DFT results

triclinic YBiCoS5 in P1 | r²SCAN+rVV10 | maximum local magnetic moment 2.18 μ_B | μ_0M 0.00 T | min(E_non-FM) − E_FM -113 meV per magnetic atom
rhombohedral LuCuO3 in R3c | r²SCAN+U | maximum local magnetic moment 0.86 μ_B | μ_0M 0.00 T | min(E_non-FM) − E_FM -255.2 meV per magnetic atom
monoclinic ScVCoB6 in P2/m | DFT (r2SCAN) | maximum local magnetic moment 0.77 μ_B | μ_0M 0.00 T | absolute value of the spin polarization at E_F 0.00 % | min(E_non-FM) − E_FM -9 meV per magnetic atom
CrRuO4 in C2/m | r²SCAN+U | maximum local magnetic moment 2.07 μ_B | μ_0M 0.07 T | absolute value of the spin polarization at E_F 25 %
orthorhombic MgWMo2Se6 in Imm2 | r²SCAN+rVV10 (remark: the magnetic order is undecided) | maximum local magnetic moment 0.39 μ_B | μ_0M 0.06 T | min(E_non-FM) − E_FM 1 meV per magnetic atom
RuNF2 in C2/c | r²SCAN+rVV10 (remark: the magnetic order is undecided) | maximum local magnetic moment 0.30 μ_B | μ_0M 0.06 T | absolute value of the spin polarization at E_F 61 % | min(E_non-FM) − E_FM 0.0 meV per magnetic atom
cubic YMn2Co in F-43m | DFT (r2SCAN) | maximum local magnetic moment 4.07 μ_B | μ_0M 0.29 T | absolute value of the spin polarization at E_F 52 % | min(E_non-FM) − E_FM -41 meV per magnetic atom
monoclinic MoMn3As3 in C2/m | r²SCAN+rVV10 | maximum local magnetic moment 3.85 μ_B | μ_0M 0.72 T | absolute value of the spin polarization at E_F 7 % | min(E_non-FM) − E_FM -30 meV per magnetic atom
trigonal Cr2CoGa in P-3m1 | DFT (r2SCAN) | maximum local magnetic moment 3.07 μ_B | μ_0M 0.09 T | absolute value of the spin polarization at E_F 23 %; vs measured: Cr2CoGa (phase not stated): saturation magnetisation 0.0528 T (possibly incomplete atomic order)
triclinic Fe4SnSe3S2 in P1 | r²SCAN+rVV10 | maximum local magnetic moment 3.00 μ_B | μ_0M 0.00 T | absolute value of the spin polarization at E_F 0.00 %
orthorhombic Ti6MnGe in Pmna | DFT (r2SCAN) | maximum local magnetic moment 3.22 μ_B | μ_0M 0.00 T | absolute value of the spin polarization at E_F 0.00 % | min(E_non-FM) − E_FM -8 meV per magnetic atom
orthorhombic ZrTi2Cu in Cmcm | DFT (r2SCAN) (remark: the magnetic order is undecided) | maximum local magnetic moment 0.30 μ_B | μ_0M 0.00 T | absolute value of the spin polarization at E_F 0.00 % | min(E_non-FM) − E_FM -1 meV per magnetic atom